First-principles data

Crystal & Space group & Method & Remark & Energy relative to the composition-weighted average of K$_{2}$HgO$_{2}$ and Rb$_{2}$HgO$_{2}$ in their I4/mmm forms [meV per atom] \\
\hline
RbKHgO$_{2}$ & Cmcm, #63 & PBE & doubtful: it includes the strain energy of another functional's geometry & 7.586 \\